Simulation summary

Compound, Symmetry, Theory, θ_D from the mean sound velocity [K]
TiHfZrNbO8, Pmmm, MACE-MPA-0 (machine-learned potential), 540.5
TiHfCN, P4/mmm, GGA-PBE, 672.5
ordered In0.6Al0.4As, Imm2, PET-OMAD-S (machine-learned potential), 267.1
Li4MgBi3, I4/mmm, PET-OMat-S (machine-learned potential), 190.2